Calculated properties

orthorhombic ScPb2TaO6 (space group Amm2, orthorhombic) (uniaxial strain ∥ [001]: +0.5%) was studied in DFT-PBEsol, where its energy relative to the unstrained cell equals 0.148 meV/atom and its uniaxial stress, positive in tension equals 0.687 GPa.